Simulation summary

compound	system	method	e²qQ/h of ²⁷Al [MHz]	atomic spin population (Voronoi partitioning) [electrons]
AlN	Ca at the Al position neighboring Li at the Al position, charge -2, spin 1/2, about Cs symmetry, nucleus: Al with 4 N at 1.83 to 1.90 Å, 1.83 Å from the atom with the most spin, mean of 2 alike	PBEsol on HSE06 geometries	-4.37	0.001